Simulation summary

- BaSb2O4 in #12: MS0 (remark: doubtful) conduction-band effective mass 2.69 m₀
- CsPdBr3 in #15: N12 conduction-band effective mass 0.90 m₀
- ordered InSe0.5S0.5 in #31: HSE12 conduction-band effective mass 0.39 m₀
- WMo4Se10 in Cm, sheet, 1 layer: HSEsol conduction-band effective mass 0.42 m₀
- Ba2Mg2AsPO in #63: DFT-r2SCAN conduction-band effective mass 0.24 m₀
- SrCaY4O8 in Amm2: DFT (LDA) conduction-band effective mass 0.74 m₀
- CsK2HSe2O8 in #8: vdW-DF-cx conduction-band effective mass 0.71 m₀
- Hf2Pt2InSb in #122: DFT-r2SCAN (remark: doubtful) conduction-band effective mass 0.76 m₀
- LiH2N in #15, two-dimensional (2D) nanosheet, number of layers: 1: r2SCAN+D3(BJ) (remark: doubtful: two programs disagree under rVV10) conduction-band effective mass 0.69 m₀
- Al2Ga4SeS5 in #8: rev-vdW-DF2 (remark: doubtful) conduction-band effective mass 0.48 m₀
- Sb2SSeI2 in #6, two-dimensional (2D) nanosheet, number of layers: 1: TASK conduction-band effective mass 0.47 m₀
- HfSn3O8 in #3: TPSS conduction-band effective mass 0.28 m₀
- Ga2TeS in P-3m1: TM conduction-band effective mass 0.20 m₀
- MgHg2Zn2Se5 in #119: r2SCAN+D4 conduction-band effective mass 0.09 m₀
- diantimony trisulfide (Sb2S3) in #11: rVV10 (remark: doubtful) conduction-band effective mass 0.47 m₀
- Zn4SSe2Te in Amm2: TASK conduction-band effective mass 0.20 m₀